Calculated properties

fluorinated monoclinic ZrO2(-111), with 18.0 F per nm², reaction ZrCl* + 3 F* → Zr vacancy + ZrF3Cl(g) at a top Zr atom (originally bonded to 6 F; already out on the surface, 6.4 Å from its lattice site), in a rebuilt form of the surface, 1.33 nm² cell
functional: ωB97M-V//r2SCAN+rVV10
remark: not checked against measurements; the surface has many rebuilt forms, and lower ones may exist; the surface is metastable, as it has a lower form
desorption energy of the volatile etch product: 2.52 eV

gaseous Li(dmae), name: (2-dimethylaminoethoxo)lithium
functional: G0W0@ωB97X-D3(BJ)//ωB97X-D3(BJ)
remark: not checked against measurements
electron binding energy of occupied level 8, numbered downward from the highest with degenerate levels taken together: 14.6 eV
electron binding energy of occupied level 9, numbered downward from the highest with degenerate levels taken together: 15.9 eV
electron binding energy of occupied level 10, numbered downward from the highest with degenerate levels taken together: 16.5 eV
electron binding energy of occupied level 11, numbered downward from the highest with degenerate levels taken together: 16.6 eV
electron binding energy of occupied level 12, numbered downward from the highest with degenerate levels taken together: 18.6 eV
electron binding energy of occupied level 13, numbered downward from the highest with degenerate levels taken together: 20.7 eV

silicon carbide (SiC) (P6₃mc), Cr on Si's site at the C core of the Frank partial of vacancy type, 4H polytype, b = 1/4[0001], ξ along ⟨11-20⟩, faulted (0001) plane, lowest-energy core among those searched, 12.3 Å line length per defect
functional: HSE06 on r2SCAN geometries
remark: the same calculation in r2SCAN missed its lab check in Si
segregation energy to the dislocation with EF at VBM + 0.74 eV, sign chosen so that positive means attraction: 1.54 eV
segregation energy to the dislocation with EF at VBM + 2.27 eV, sign chosen so that positive means attraction: 2.11 eV

[Ba(C₅H₇O₂)(H₂O)₇]⁺(aq) + H₂O(aq) ⇌ [Ba(C₅H₇O₂)(OH)(H₂O)₇](aq) + H⁺(aq), ligand, in any protonation state: acetylacetonate
functional: LC-ωPBE-D3(BJ)/SMD//B3LYP-D4 with no outer waters and a literature proton hydration energy
remark: the same calculation in ωB97M-V/SMD missed its lab check; the method's mean absolute error on like measurements is 4.1 log units
ionisation constant pKa at 25 °C: 18.4

reaction Al(C2H5)(Cp)* → Al(C2H5)* + (Cp)* on Al-terminated NiAl(100)
functional: harmonic transition-state theory on optB88-vdW//rev-vdW-DF2
remark: the same calculation in rev-vdW-DF2 missed its lab check on barriers; an adsorbate's ring lies on the surface, and has nearly left its metal
log10(k1/s⁻¹), forward step, T = 200 °C: 8.9
log10(k1/s⁻¹), forward step, T = 300 °C: 9.7
log10(k1/s⁻¹), forward step, T = 400 °C: 10.3

MgZnO₂ (magnesium zinc oxide) (Pmc2₁), B at an interstitial site, ordered alloy
functional: DD-RSH-CAM
minimum B–O interatomic distance in charge state +3: 1.37 Å
minimum B–O interatomic distance in charge state +1: 1.34 Å
minimum B–O interatomic distance in charge state 0: 1.28 Å

titanium monosilicide (TiSi) (Pnma), Ag on the Ti site, element-rich limits at μi = μi(pure element) or where a vacancy formation energy reaches zero, other compounds neglected
functional: PBEsol on r2SCAN geometries
remark: not checked against measurements
dissolution energy of Ag from bulk Ag (Ti-rich): 3.34 eV
dissolution energy of Ag from bulk Ag (Si-rich): 1.63 eV

H-transfer step from adsorbed RhH(CO)₄ to the Rh(111) surface, RhH(CO)₄* → Rh(CO)₄* + H*
functional: harmonic transition-state theory on optB88-vdW//rev-vdW-DF2
remark: the same calculation in rev-vdW-DF2 missed its lab check on barriers; a bond is so stretched that an adsorbate may be little more than its pieces; it probably has a faster way to split
log10(k1/s⁻¹), forward step, T = 200 °C: 12.8
log10(k1/s⁻¹), forward step, T = 300 °C: 12.9
log10(k1/s⁻¹), forward step, T = 400 °C: 12.9

amorphous ternary oxide containing indium and gallium in a mole ratio of 1 to 5, Ga atom (neighbours O at 1.85, 1.85, 1.85 and 1.90 Å; nearest metal In at 2.95 Å; 2.27 Å from the defect) at an O vacancy with one H 3.9 Å away (charge 0; as H on metal; the missing O was bonded to 1 In and 2 Ga; the metals nearest to the vacant site are Ga at 1.8 Å, In at 1.8 Å, Ga at 2.3 Å, In at 3.3 Å and Ga at 3.5 Å)
functional: LAK on r2SCAN geometries
remark: not checked against measurements; a learned potential made the glass; the isotropic part lacks core polarization; this form is never the stable one in HSE06
A_iso(⁶⁹Ga): -37.5 MHz
smallest-magnitude principal component of the ⁶⁹Ga HFC tensor: -33.5 MHz
intermediate-magnitude ⁶⁹Ga A-tensor principal component: -39.3 MHz
⁶⁹Ga hyperfine tensor eigenvalue of greatest magnitude: -39.8 MHz

Cr-decorated Mo(110)–bcc Ta(110) coincidence interface, interfacial solute density of one atom per 0.63 nm², 9:8 surface cells in coincidence at 19.5°, tantalum layer strained by 1.1% and 1.1%
functional: DFT-PBEsol
remark: not checked against measurements; an idealized interface, with no sites tried inside the Ta; an atom of the conductor has entered the other material
energy change on moving the solute from a substitutional site in bulk Mo to the most stable segregation site: -0.26 eV

α-cristobalite SiO2(101) with 4.9 single silanols per nm², Zr atom (in C12H29O4Zr; bonded to 4 O, and to 2 O of the surface) of reacted Zr(OiPr)4 (turned into C12H29O4Zr (with H from the slab, on O)), coverage 0.61 per nm²
functional: r2SCAN on r2SCAN+rVV10 geometries
remark: other products may be lower
Bader atomic charge q(Zr) in the electronic ground state: 2.65 e
Bader charge of Zr with the core hole (hole charge included): 2.70 e
core-hole-induced increase in the adsorbate's Bader electron count (overestimates CT): 0.20

beta-gallium(III) oxide (C2/m), Sb on the Ga site, Ga site surrounded by 6 O atoms averaging 2.00 Å away, m_tot(q = +2) = 0 μB, m_tot(q = +1) = 1 μB
functional: DD-r2SCAN
remark: one charge is never the lowest (negative U); the host also self-traps holes; such values missed their lab check
vertical luminescence energy for valence-band hole capture, initial defect charge +1: 3.01 eV

surface reaction HCHO_ads → HCO_ads + H_ads on Mo(110) with 12.5 × 10¹⁴ cm⁻² of preadsorbed CO, slab cell with a surface area of 1.12 nm²
functional: RPBE//rev-vdW-DF2
remark: not checked against measurements
ΔE_rxn (species adsorbed separately): -0.15 eV

boron arsenide (BAs) (F4̄3m), O on As's site at the As core of the 90° Shockley partial, Burgers vector 1/6⟨112⟩, line along ⟨110⟩, glide plane (111), core structure: glide set, with the double-period reconstruction, one defect per 13.5 Å of line
functional: DFT-r2SCAN
remark: this method missed its lab check in Si; the clean dislocation would itself be charged; includes the potential of a charged line, which depends on the cell
dislocation binding energy (positive = attractive), EF at 46% of the gap above the VBM, charge -1 at the core and 0 in the bulk: 3.55 eV

O vacancy with 2 N in place of 2 O beside it near the interface of amorphous Al2O3 on β-Ga2O3(-201), depth 1.1 Å in β-Ga₂O₃ (from interface 1)
functional: HISS
remark: one site in one model; a metastable level in HSE06; involves a charge at which two N have bonded as N2 or its anion; the defect moves or rebonds away from this site; includes a wider rearrangement of the stack; the same calculation in HSE06 missed its lab check
defect transition energy (+6/+5) measured upward from the top of the β-Ga₂O₃ valence band: 2.58 eV
defect transition energy (+5/+4) measured upward from the top of the β-Ga₂O₃ valence band: 2.22 eV
defect transition energy (+4/+3) measured upward from the top of the β-Ga₂O₃ valence band: 2.47 eV

CH3CH(CH3)NH adsorbed on Ni/Si-terminated NiSi(010) (axes b < a < c)
functional: RPBE//rev-vdW-DF2
remark: the same calculation in rev-vdW-DF2 missed its lab check
ΔE_form with CH₄, NH₃ and H₂ gases as the energy reference: 2.10 eV

cubic Y2O3 (Ia-3), F on O's site next to a vacancy of Y, charge -1, spin 1/2, on the Y site with 6 O at a mean 2.28 Å, about C1 symmetry, nucleus: O with 3 Y at 2.28 to 2.40 Å, with the most spin
functional: PBEsol on HSE06 geometries
remark: this charge is never the stable one
Fermi contact hyperfine coupling a_iso of ¹⁷O: -20.1 MHz
A_dip(¹⁷O) (A∥ = A_iso + 2A_dip): -87.2 MHz
¹⁷O NQCC: -10.5 MHz
net unpaired spin inside the atomic Voronoi polyhedron: 0.618 electrons

a single Ni adatom on Pt(111) under 1.5% of biaxial compression
functional: r2SCAN+rVV10
remark: this method missed its lab check on metal adatoms; the program warned about an electronic state
adatom binding energy relative to the free atom (negative = bound): -4.137 eV

surface reaction (CH₃)₂NNH₂_ads → CH₃N(CH₂)NH₂_ads + H_ads on Ir(111) with 7.8 × 10¹⁴ cm⁻² of preadsorbed NH, slab cell with a surface area of 1.03 nm²
functional: optB88-vdW//rev-vdW-DF2
remark: the same calculation in rev-vdW-DF2 missed its lab check on clean surfaces' barriers; the layer has a lower arrangement that the search missed; it binds differently on the clean surface
ETS(covered) − ETS(clean), both relative to the gas phase: 1.71 eV

wurtzite Al0.75Sc0.25N with Ti on 8.33% of the cation sites and C on 8.33% of the anion sites, stress-free, one quasi-random Al32Sc12Ti4C4N44 cell, lowest unconstrained path found for polarization reversal in 48 formula units
functional: DFT-PBEsol
remark: not checked against measurements
ΔEsw (switching barrier): 61.8 meV per formula unit

elementary step SiH₃Cl(ads) → SiH₂Cl(ads) + H(ads) on CsCl-structured RuSi(110) terminated by both Ru and Si, at PF₃ precoverage of 3.1 nm⁻², slab cell with a surface area of 0.97 nm²
functional: RPBE//rev-vdW-DF2
remark: it may split as it lands
energy barrier for the surface reaction from the adsorbed initial state: 0.27 eV

amorphous phase of In-Ga-Zn-O with 1:3:2 cation stoichiometry, O atom (bonded to 1 In, 1 Ga and 2 Zn; 3.69 Å from the defect) at an O vacancy (charge +2; the missing O was bonded to 2 In, 1 Ga and 1 Zn; nearest metals Zn at 2.2 Å, In at 2.3 Å, In at 2.3 Å, Ga at 2.9 Å and Ga at 3.2 Å)
functional: HSE06 on r2SCAN geometries
remark: such values missed their lab check; a learned potential made the glass
¹⁷O quadrupolar coupling constant C_Q: 3.32 MHz

gaseous SbH2(NCO), name: dihydrido(isocyanato)antimony
functional: binary-encounter-Bethe (BEB) theory on G0W0 levels//ωB97X-D3(BJ)
remark: this method missed its lab check
maximum of the total ionization cross section σ_ion(E) for electron collisions: 9.78 Å²

acetic acid adsorbed on bare tetragonal SrTiO3(001), TiO2-ended, molecular adsorption, coverage 0.83 nm⁻²
functional: rev-vdW-DF2//r2SCAN+rVV10
remark: the real surface's reconstruction is left out; at best metastable, as a reacted form is lower in r2SCAN+rVV10
binding energy to the surface (negative if bound): -1.00 eV